First-principles data

We ran DFT-PBEsol on the (110) surface of Zn2CdS3 in Cmc21 (5.8 Å film) and found that its E_surf is 0.49 J/m2.

We ran DFT-HSE06 on a (001) slab of ZnTa2O6 (zinc tantalum oxide) in #136 (18.3 Å thick film) and found that its calculated energy band gap is 4.05 eV. When bulk ZnTa2O6 (Pbcn) is measured, the band gap is 4.36 eV.

We ran DFT-PBEsol on ZrS2 (zirconium sulfide) in #227 and found that its polycrystalline shear modulus in the Voigt-Reuss-Hill approximation is 28.53 GPa, its E_VRH is 69.82 GPa, its c11 is 68.65 GPa, its c12 is 28.82 GPa, its c44 is 36.30 GPa and its Hill-averaged Poisson ratio is 0.224.

When a (10-10) slab of BaSr2Au6 intermetallic in #191 (14.2 Å thick film) is calculated with DFT-r2SCAN, the average nearest-neighbor distance is 2.956 angstrom, the film thickness (nucleus to nucleus) is 12.07 angstrom and the shortest nearest-neighbor distance is 2.734 angstrom.

We ran RPA@r2SCAN on BaSrRhH5 in Imm2 and found that its energy of mixing ΔE_mix (reference states: Sr2RhH5 and Ba2RhH5, both in space group I4mm) is 12.44 meV atom⁻¹.

When Ge substituting for Ga in Hf3Ta2Ga3 in P63/mcm (1 in 12) is calculated with r2SCAN+SOC (remark: doubtful: it includes the strain energy of another functional's geometry), the substitution energy is -0.69 eV.

We ran r2SCAN+D3(BJ) on a (010) slab of KNa2P (potassium sodium phosphide) in #59 (16.0 Å thick film) and found that its VBM depth below vacuum is 2.64 eV.

When Hf4Bi3Sb5 (hafnium bismuth antimonide) in #42 is calculated with DFT-HSE06, the energy of mixing ΔE_mix (reference states: HfSb2 and HfBi2, both in space group P4/nmm) is 3.890 meV atom⁻¹.

We ran MS0 on TaW3Se6Te2 in P3m1 and found that its density of states N(E) averaged over approximately E_F ± 0.4 eV is 0.238 states/eV per atom.

We ran HSE06+D3 on La3ScH4I8 in #44 and found that its mean bond length at the Sc site for 3-fold coordination is 2.260 angstrom.

We ran DFT-r2SCAN on S substituting for O in antiperovskite Sr3SnO in Pm-3m (1 in 7) and found that its calculated HOMO-LUMO energy gap ΔE_HL is 0.085 eV.

When a (100) slab of SrGeV2O8 in #12 (12.6 Å thick film) is calculated with HSEsol, the calculated energy band gap is 2.45 eV.